At the rSCAN level, Cs$_{2}$AgCuBr$_{5}$Cl (No. 107) (remark: doubtful: it includes the strain energy of another functional's geometry) shows a mixing energy relative to Cs$_{2}$AgCuBr$_{6}$ and Cs$_{2}$AgCuCl$_{6}$ in the I4/mmm structure of 2.045 meV atom⁻¹.